Computed values

ZrVS4 (Pc); r2SCAN meta-GGA; density of electronic states g(E) within roughly 0.4 eV on either side of the Fermi level: 0.211 states/eV per atom; spin polarization P close to the Fermi level: 85.23 %; largest atomic spin magnetic moment: 1.318 Bohr magnetons
ZrSc2Pt3Zn3 (Amm2); WC; calculated VBM–CBM gap: 0.00 eV
ordered ScTe0.5S0.5 (R3m, no. 160); LAK (remark: doubtful: the average over energy may be far from the value at the Fermi level itself, and can even change the other way); density of electronic states g(E) within roughly 0.4 eV on either side of the Fermi level: 0.368 states/eV per atom
Ba3SiO (Pnma), neutral Cu interstitial, 40-atom cell, from the pure elements; GGA-PBEsol (remark: doubtful: a label or description may not fit the structure that was computed); formation enthalpy: 0.76 eV
CoNi2AgAl4 (P4/mmm, no. 123), neutral Al_{Co}, 32-atom cell, μi = μi(pure element); MACE-MPA-0 (machine-learned potential); formation enthalpy: 2.42 eV
FeCoNi2 (P-3m1), (11-20) surface, 3.7 Å film; HSE06 hybrid DFT; magnetic moment per atom: 1.74 μB per atom
Pt3NiCuAl7 (Amm2), neutral Pt vacancy (next to 7 Al and 1 Ni), 24-atom cell, from the pure elements; r2SCAN meta-GGA; formation enthalpy: 3.83 eV
CsAgCdTe2 (I-4m2, no. 119); GGA-PBEsol; formation energy per atom: -0.57 eV per atom
CaCo3V4O12 (Im-3, no. 204), Cl_{O}, 1/24 substitution; r2SCAN meta-GGA; average distance from the dopant site to its 3 nearest neighbors: 2.240 Å; relative variation of the volume per atom: 3.059 %
W3GaAl3Ge2 (C2), neutral C interstitial, 27-atom cell; HSE06 hybrid DFT; density of electronic states g(E) within roughly 0.4 eV on either side of the Fermi level: 0.298 states/eV per atom
CoTeBr (Pmmn, no. 59), ultrathin sheet, 1L; MVS; density of electronic states g(E) within roughly 0.2 eV on either side of the Fermi level: 0.373 states/eV per atom; spin polarization P close to the Fermi level: -13.25 %; largest atomic spin magnetic moment: 0.350 Bohr magnetons
In5AlN4As2 (P3m1), Pb substituting for In (site 1 of 5), 1 in 15; r2SCAN meta-GGA; lattice parameter a: 3.638 Å; unit-cell parameter c: 19.25 Å; mean dopant–nearest-neighbour distance: 2.658 Å; relative variation of the volume per atom: 0.461 %
VPt3Te8 (P-3m1, no. 164); DFT-LDA; density of electronic states g(E) within roughly 0.4 eV on either side of the Fermi level: 0.550 states/eV per atom; spin polarization P close to the Fermi level: 40.44 %; largest atomic spin magnetic moment: 1.719 Bohr magnetons
In5Ga3Te2Se4S2 (Pm); HSE06+D3; average bond length from Ga to its 4 closest atoms: 2.525 Å; average bond length from In to its 4 closest atoms: 2.661 Å
CoNi3 (Imm2, no. 44); r2SCAN meta-GGA; isotropic Poisson ratio (VRH): 0.324; longitudinal sound velocity vl (polycrystalline): 6.083 km s⁻¹; polycrystalline transverse sound velocity: 3.103 km s⁻¹; ΘD (elastic): 471.8 K
HfVS2Te2 (P2/m, no. 10), ultrathin sheet, 2 monolayers; rev-vdW-DF2; mean nearest-neighbor separation: 2.547 Å; thickness between the outermost atoms: 10.31 Å; average spacing between adjacent layers: 6.430 Å
tetragonal rutile vanadium dioxide; GGA-PBEsol; density of electronic states g(E) within roughly 0.4 eV on either side of the Fermi level: 0.546 states/eV per atom; spin polarization P close to the Fermi level: 68.40 %; largest atomic spin magnetic moment: 0.861 Bohr magnetons
Sc7Co2S2 (Imm2, no. 44); PET-OMat-S (machine-learned potential); G_VRH: 42.49 GPa; Young's modulus (Voigt–Reuss–Hill average): 108.6 GPa; isotropic Poisson ratio (VRH): 0.278; longitudinal sound velocity vl (polycrystalline): 5.853 km s⁻¹; polycrystalline transverse sound velocity: 3.244 km s⁻¹; ΘD (elastic): 406.3 K
BaCu2In (R-3m, no. 166); PET-OMat-S (machine-learned potential); lowest zone-center optical phonon frequency (negative if imaginary): 46.07 1/cm
ordered Ba0.75Sr0.25O2 (Fmmm, no. 69); HSE06 hybrid DFT; density ρ: 4.972 g cm⁻³; mean nearest-neighbor separation: 1.879 Å; lattice parameter a: 8.813 Å; lattice parameter b: 9.220 Å; unit-cell parameter c: 10.32 Å; average bond length from Sr to its 8 closest atoms: 2.625 Å
Fe4CoPt3 (I4/mmm, no. 139); GGA-PBEsol; formation energy per atom: -0.13 eV per atom
Ba3ScO (Pm-3m, no. 221); MACE-MPA-0 (machine-learned potential); G_VRH: 13.05 GPa; Young's modulus (Voigt–Reuss–Hill average): 33.00 GPa; C11: 35.68 GPa; C12: 17.22 GPa; C44: 16.45 GPa; isotropic Poisson ratio (VRH): 0.265
Ag2Au2GeSb3 (P4/mmm); r2SCAN meta-GGA; average volume per atom: 22.6 A^3/atom
VCr4Al, slab model of the (101) surface, ≈8 Å thick, Cr → W substitution at the outermost Cr sites; MS-B86bl; work function Φ: 3.83 eV